DFT results

Calculations on rocksalt hafnium nitride with GGA-PBE (remark: without LO-TO splitting) yield a highest zone-center phonon frequency of 479 cm⁻¹.
Calculations on orthorhombic HgBe₃S₂Se₂ (#25) (under biaxial strain of +2% in the (010) plane) with r2SCAN meta-GGA yield a lattice constant a of 3.724 Å, a lattice constant b of 3.642 Å, a lattice constant c of 11.13 Å, a density of 4.946 g/cm³, a mean distance to the nearest neighbour of 2.246 Å and a shortest distance from Be to its first shell of neighbours of 2.173 Å.
Calculations on LaAu (Cmcm) (+6.75% shear strain between [100] and [001]) with revTPSS yield a theoretical band gap of 0.00 eV.
Calculations on Hg3S2Se (P3m1) (at 3 GPa) with GGA-PBEsol yield a bulk modulus of 71 GPa.
Calculations on SnSi2O6 (C2) (+1.6% biaxial strain in the (001) plane) with PBE0@PBE yield a theoretical band gap of 5.98 eV.
Calculations on CuAu-ordered GaAlN₂ (#115) (biaxially strained by +3% in the (110) plane, cell otherwise fixed) with GW (G₀W₀@PBE) yield a theoretical smallest direct gap of 3.437 eV.
With rVV10, we obtain for ScBN2 (Pmma) a hole mass (harmonic mean over directions) of 0.688 m_e.
Calculations on SbInNi2O6 (R3) (+1% biaxial strain in the (0001) plane) with SevenNet-l3i5 (machine-learned potential) yield an energy relative to the unstrained cell of 2.013 meV/atom and a mean in-plane stress, positive in tension of 2.792 GPa.
With DFT-LDA, we obtain for MnRu2Al (I4/mmm) (remark: doubtful: it includes the strain energy of another functional's geometry) a formation energy of -0.32 eV per atom.
Calculations on orthorhombic Na₃FeO₄ (sodium ferrate(V)) (#31) (under biaxial strain of +0.8% in the (001) plane) with LDA+U yield a largest spin moment on one atom of 2.469 μB.
With r2SCAN0, we obtain for tetragonal lead titanate a theoretical smallest direct gap of 4.921 eV.
Calculations on trigonal SiGe (#156) with r2SCAN meta-GGA yield a volume of 21.4 Å³ per atom.